Simulation summary

[HSE06+rVV10 on r2SCAN+rVV10 geometries] lone Ru atom on a substrate-free pristine 1T-HfSe2 single layer, adsorption geometry, 48-atom sheet under periodic boundary conditions: highest occupied molecular orbital (HOMO) energy with respect to the vacuum on the atom's side of the sheet = -5.81 eV, E_LUMO vs. vacuum level on the side with the atom = -4.62 eV
[r2SCAN+rVV10] lone Ga atom on a substrate-free h-BN monolayer having a single vacancy at an N site, at its adsorption site for approach from above, sheet supercell of 71 atoms: highest occupied molecular orbital (HOMO) energy with respect to the vacuum on the atom's side of the sheet = -4.32 eV, E_LUMO vs. vacuum level on the side with the atom = -2.56 eV
[r2SCAN+rVV10] Ca adatom on a free-standing 1H-MoS2 monolayer with a nearest-neighbour S divacancy in the top layer, at its adsorption site for approach from above, sheet supercell of 79 atoms: highest occupied molecular orbital (HOMO) energy with respect to the vacuum on the atom's side of the sheet = -4.80 eV, E_LUMO vs. vacuum level on the side with the atom = -4.27 eV
[r2SCAN+rVV10] single Pb atom on free-standing ML 1H-WS2 with a pair of nearest-neighbour vacant S columns, adsorption geometry, 77-atom sheet under periodic boundary conditions: highest occupied molecular orbital (HOMO) energy with respect to the vacuum on the atom's side of the sheet = -5.43 eV, E_LUMO vs. vacuum level on the side with the atom = -4.76 eV
[r2SCAN+rVV10] Ta single atom + V_S(top) + V_S(bottom), nearest pair, in free-standing 1T-HfS2 monolayer, adsorption geometry, 46-atom sheet under periodic boundary conditions (remark: the spin state depends on the k-mesh): highest occupied molecular orbital (HOMO) energy with respect to the vacuum on the atom's side of the sheet = -4.84 eV, E_LUMO vs. vacuum level on the side with the atom = -4.68 eV
[r2SCAN+rVV10] Li/1H-WS2 free-standing monolayer with one S2 double vacancy, both S atoms of a column removed (one Li atom), adsorption geometry, 79-atom sheet under periodic boundary conditions: highest occupied molecular orbital (HOMO) energy with respect to the vacuum on the atom's side of the sheet = -4.64 eV, E_LUMO vs. vacuum level on the side with the atom = -4.16 eV
[r2SCAN+rVV10] single Nb atom on freestanding GaS monolayer with one S vacancy in the top S layer, at its adsorption site for approach from above, sheet supercell of 63 atoms: highest occupied molecular orbital (HOMO) energy with respect to the vacuum on the atom's side of the sheet = -5.41 eV, E_LUMO vs. vacuum level on the side with the atom = -4.07 eV
[r2SCAN+rVV10] free-standing monolayer 1H-WSe2 with two neighbouring empty Se columns, in a periodic sheet of 77 atoms: energy of the highest occupied state referenced to the vacuum level = -5.37 eV, bottom empty electronic level, measured from the vacuum level = -4.51 eV
[r2SCAN+rVV10] one Rh adatom on free-standing monolayer 1T-PtSe2 with one Pt vacancy, at its adsorption site for approach from above, sheet supercell of 47 atoms: highest occupied molecular orbital (HOMO) energy with respect to the vacuum on the atom's side of the sheet = -5.13 eV, E_LUMO vs. vacuum level on the side with the atom = -4.63 eV
[HSE06+rVV10 on r2SCAN+rVV10 geometries] free-standing monolayer 1T-HfS2 with two S vacancies, one in each face and as close as they can be, in a periodic sheet of 46 atoms (remark: the spin state depends on the k-mesh): energy of the highest occupied state referenced to the vacuum level = -5.07 eV, bottom empty electronic level, measured from the vacuum level = -4.81 eV
[HSE06+rVV10 on r2SCAN+rVV10 geometries] one Ag atom on substrate-free monolayer 1H-MoS2 with a Mo-centred vacancy complex that includes all six S neighbours, three from each face, adsorption geometry, 74-atom sheet under periodic boundary conditions: highest occupied molecular orbital (HOMO) energy with respect to the vacuum on the atom's side of the sheet = -6.11 eV, E_LUMO vs. vacuum level on the side with the atom = -5.53 eV
[r2SCAN+rVV10] one Pt atom on a substrate-free 1T-PtS2 single layer with an isolated S vacancy in the upper atomic plane of S, at its adsorption site for approach from above, sheet supercell of 47 atoms: highest occupied molecular orbital (HOMO) energy with respect to the vacuum on the atom's side of the sheet = -6.59 eV, E_LUMO vs. vacuum level on the side with the atom = -4.48 eV
[HSE06+rVV10 on r2SCAN+rVV10 geometries] Hf/1H-WS2 free-standing monolayer with one S2 double vacancy, both S atoms of a column removed (one Hf atom), adsorption geometry, 79-atom sheet under periodic boundary conditions: highest occupied molecular orbital (HOMO) energy with respect to the vacuum on the atom's side of the sheet = -5.51 eV, E_LUMO vs. vacuum level on the side with the atom = -3.69 eV
[HSE06+rVV10 on r2SCAN+rVV10 geometries] In adatom on freestanding 1H-MoS2 (monolayer) with a triple S-column vacancy around one ring, adsorption geometry, 75-atom sheet under periodic boundary conditions: highest occupied molecular orbital (HOMO) energy with respect to the vacuum on the atom's side of the sheet = -5.75 eV, E_LUMO vs. vacuum level on the side with the atom = -5.06 eV
[HSE06+rVV10 on r2SCAN+rVV10 geometries] one Ta atom on free-standing monolayer 1H-MoS2 with two S vacancies, one in each face and as close as they can be, where it lands, in a periodic sheet of 79 atoms: highest occupied molecular orbital (HOMO) energy with respect to the vacuum on the atom's side of the sheet = -5.45 eV, E_LUMO vs. vacuum level on the side with the atom = -4.28 eV
[r2SCAN+rVV10] one Ir atom on free-standing monolayer 1H-MoS2 with Re in place of one Mo, where it lands, in a periodic sheet of 81 atoms: highest occupied molecular orbital (HOMO) energy with respect to the vacuum on the atom's side of the sheet = -5.65 eV, E_LUMO vs. vacuum level on the side with the atom = -4.31 eV
[HSE06+rVV10 on r2SCAN+rVV10 geometries] one Pt atom on substrate-free monolayer 1H-MoSe2 with a Mo-centred vacancy complex that includes all six Se neighbours, three from each face, adsorption geometry, 74-atom sheet under periodic boundary conditions: highest occupied molecular orbital (HOMO) energy with respect to the vacuum on the atom's side of the sheet = -5.66 eV, E_LUMO vs. vacuum level on the side with the atom = -5.01 eV
[HSE06+rVV10 on r2SCAN+rVV10 geometries] Al single atom on suspended monolayer h-BN containing a four-atom vacancy cluster (B + 3 nearest neighbours), adsorption geometry, 68-atom sheet under periodic boundary conditions: highest occupied molecular orbital (HOMO) energy with respect to the vacuum on the atom's side of the sheet = -3.97 eV, E_LUMO vs. vacuum level on the side with the atom = -2.73 eV
[r2SCAN+rVV10] one W atom on free-standing monolayer h-BN with a 21.8° tilt boundary of pentagons and heptagons, with N-N bonds, where it lands from above, in a periodic sheet of 96 atoms (remark: the cell has a second, opposite boundary): highest occupied molecular orbital (HOMO) energy with respect to the vacuum on the atom's side of the sheet = -3.87 eV, E_LUMO vs. vacuum level on the side with the atom = -2.21 eV
[HSE06+rVV10 on r2SCAN+rVV10 geometries] individual Sb atom on a free-standing 1H-MoTe2 monolayer in which O occupies one Te site of the upper Te plane, at its adsorption site for approach from above, sheet supercell of 63 atoms: highest occupied molecular orbital (HOMO) energy with respect to the vacuum on the atom's side of the sheet = -5.38 eV, E_LUMO vs. vacuum level on the side with the atom = -3.92 eV
[r2SCAN+rVV10] one In atom on a substrate-free 1T-PtSe2 single layer with an isolated Se vacancy in the upper atomic plane of Se, at its adsorption site for approach from above, sheet supercell of 47 atoms: highest occupied molecular orbital (HOMO) energy with respect to the vacuum on the atom's side of the sheet = -5.25 eV, E_LUMO vs. vacuum level on the side with the atom = -4.77 eV
[r2SCAN+rVV10] lone Sb atom on a substrate-free pristine 1T-HfS2 single layer, adsorption geometry, 48-atom sheet under periodic boundary conditions: highest occupied molecular orbital (HOMO) energy with respect to the vacuum on the atom's side of the sheet = -5.65 eV, E_LUMO vs. vacuum level on the side with the atom = -4.80 eV
[HSE06+rVV10 on r2SCAN+rVV10 geometries] one Pt atom on a substrate-free 1H-MoTe2 single layer with an isolated Te vacancy in the upper atomic plane of Te, at its adsorption site for approach from above, sheet supercell of 62 atoms: highest occupied molecular orbital (HOMO) energy with respect to the vacuum on the atom's side of the sheet = -5.28 eV, E_LUMO vs. vacuum level on the side with the atom = -3.98 eV
[HSE06+rVV10 on r2SCAN+rVV10 geometries] one K atom on free-standing monolayer GaS with one S vacancy in the upper face, where it lands from above, in a periodic sheet of 63 atoms: highest occupied molecular orbital (HOMO) energy with respect to the vacuum on the atom's side of the sheet = -4.06 eV, E_LUMO vs. vacuum level on the side with the atom = -3.17 eV
[HSE06+rVV10 on r2SCAN+rVV10 geometries] individual Mo atom on a free-standing 1H-MoS2 monolayer in which O occupies one S site of the upper S plane, at its adsorption site for approach from above, sheet supercell of 81 atoms: highest occupied molecular orbital (HOMO) energy with respect to the vacuum on the atom's side of the sheet = -5.07 eV, E_LUMO vs. vacuum level on the side with the atom = -4.13 eV
[r2SCAN+rVV10] lone W atom on a substrate-free pristine 1H-MoS2 single layer, adsorption geometry, 81-atom sheet under periodic boundary conditions: highest occupied molecular orbital (HOMO) energy with respect to the vacuum on the atom's side of the sheet = -4.90 eV, E_LUMO vs. vacuum level on the side with the atom = -4.41 eV
[r2SCAN+rVV10] one Ru atom on a free-standing 1H-MoSe2 sheet with an isolated Mo vacancy, adsorption geometry, 80-atom sheet under periodic boundary conditions: highest occupied molecular orbital (HOMO) energy with respect to the vacuum on the atom's side of the sheet = -4.84 eV, E_LUMO vs. vacuum level on the side with the atom = -4.26 eV
[HSE06+rVV10 on r2SCAN+rVV10 geometries] one In atom on substrate-free monolayer 1H-WSe2 with a W-centred vacancy complex that includes all six Se neighbours, three from each face, adsorption geometry, 74-atom sheet under periodic boundary conditions: highest occupied molecular orbital (HOMO) energy with respect to the vacuum on the atom's side of the sheet = -5.52 eV, E_LUMO vs. vacuum level on the side with the atom = -4.96 eV
[HSE06+rVV10 on r2SCAN+rVV10 geometries] one Sb atom on a substrate-free 1H-MoS2 single layer with an isolated S vacancy in the upper atomic plane of S, at its adsorption site for approach from above, sheet supercell of 80 atoms: highest occupied molecular orbital (HOMO) energy with respect to the vacuum on the atom's side of the sheet = -6.21 eV, E_LUMO vs. vacuum level on the side with the atom = -5.54 eV
[r2SCAN+rVV10] lone Pb atom on a substrate-free pristine 1H-MoS2 single layer, adsorption geometry, 81-atom sheet under periodic boundary conditions: highest occupied molecular orbital (HOMO) energy with respect to the vacuum on the atom's side of the sheet = -4.60 eV, E_LUMO vs. vacuum level on the side with the atom = -4.15 eV
[r2SCAN+rVV10] one Hf atom on free-standing monolayer 1H-WSe2 with two Se vacancies, one in each face and as close as they can be, where it lands, in a periodic sheet of 79 atoms: highest occupied molecular orbital (HOMO) energy with respect to the vacuum on the atom's side of the sheet = -4.82 eV, E_LUMO vs. vacuum level on the side with the atom = -3.66 eV
[HSE06+rVV10 on r2SCAN+rVV10 geometries] one Pb atom on substrate-free monolayer 1H-MoSe2 with a Mo-centred vacancy complex that includes all six Se neighbours, three from each face, adsorption geometry, 74-atom sheet under periodic boundary conditions: highest occupied molecular orbital (HOMO) energy with respect to the vacuum on the atom's side of the sheet = -5.74 eV, E_LUMO vs. vacuum level on the side with the atom = -4.91 eV